According to HSE06, an In–Be defect pair (InGa–BeGa) in beta-Ga2O3 (space group C2/m) (charge +1, spin 1, on the Ga site with 4 O at a mean 1.84 Å and the Ga site with 6 O at a mean 2.00 Å, about C1 symmetry, nucleus: O with 3 Ga at 1.87 to 2.00 Å, 4.55 Å from the atom with the most spin) has a net p spin on the atom (in its PAW sphere) of 0.202 electrons.